Computed values

According to HSE06 with spin–orbit coupling, the interface of In0.75Ga0.25As0.8125P0.1875 with In0.875Al0.125P, coherently strained to (001)-oriented InP has a barrier height for electrons going from In0.75Ga0.25As0.8125P0.1875 to In0.875Al0.125P of 0.500 eV, a barrier height for holes going from In0.75Ga0.25As0.8125P0.1875 to In0.875Al0.125P of 0.443 eV, a calculated Eg(In0.75Ga0.25As0.8125P0.1875) of 0.630 eV and a calculated Eg(In0.875Al0.125P) of 1.573 eV.
According to r2SCAN+rVV10, P-6m2 MoC(10-10) on a P4/nmm ZrSiS(001) substrate has an ideal work of separation (W_sep) of 0.75 J/m², a shortest interfacial contact distance of 1.80 Å and a V_CPD of 0.71 eV.
According to a dielectric-dependent hybrid with spin–orbit coupling, the interface of BiScO3 with KNb0.75Sb0.25O3, coherently strained to (001)-oriented BiScO3 has a barrier height for holes going from BiScO3 to KNb0.75Sb0.25O3 of 0.457 eV, a calculated Eg(BiScO3) of 3.488 eV and a calculated Eg(KNb0.75Sb0.25O3) of 3.107 eV.
At the DFT-r2SCAN level, IrNb on amorphous HfO2 (remark: a learned potential made the glass) shows a Φm of the separated electrode of 3.865 eV and an unrelaxed work of separation of 3.324 J/m².
According to r2SCAN with HSE06 band edges, Nb6C5 on GaSb(110) (remark: this method failed its lab check) has a Schottky barrier Φn of 0.37 eV and a Schottky barrier Φp of 0.17 eV.
According to DFT-HSE06, the P-4m2 Si3Ge(110) [diamond structure (100)]/I-42d ZnGeAs2(100) interface, lattice match 3 (remark: not checked against measurements) has a barrier height for holes going from Si3Ge to ZnGeAs2 of -0.38 eV and a barrier height for electrons going from ZnGeAs2 to Si3Ge of -0.58 eV.
At the r2SCAN+rVV10 level, Pnma YScO3(001) on Im-3m Ta(110) (remark: an idealized interface; this method failed its lab check) shows an inverse interface capacitance 1/Ci (ions relaxed) of -0.6 m²/F and a ΔEOT in the static (relaxed-ion) limit of -0.2 Å.
According to r2SCAN with HSE06 band edges, HfSi2 on a SiGe(110) substrate has a Schottky barrier Φn of 0.59 eV and a Schottky barrier Φp of 0.45 eV.
According to r2SCAN+rVV10, Cmce BaSiN2(010) on a Pnnm FeP2(010) substrate has an ideal work of separation (W_sep) of 0.80 J/m², a shortest interfacial contact distance of 3.31 Å and an interface dipole Δ of -3.91 eV.
According to r2SCAN+rVV10, Fd-3m ScNi2(111) on F-43m NiMnSb(111) has an ideal work of separation (W_sep) of 3.22 J/m², a shortest interfacial contact distance of 2.30 Å and a V_CPD of 0.97 eV.
According to r2SCAN+rVV10, P42/mbc PdSe(100) on a P4/nmm LaOF(101) substrate has an ideal work of separation (W_sep) of 0.76 J/m², a shortest interfacial contact distance of 2.10 Å and an interface dipole Δ of 0.80 eV.
At the r2SCAN+rVV10 with HSE06 band edges level, I4/mmm TaNi2(112)/P-4m2 HgCdTe2(001) [zincblende (100)] (remark: this method failed a lab check: a barrier's change between two metals on one substrate) shows a Schottky barrier Φn of -0.39 eV and a Schottky barrier Φp of 0.82 eV.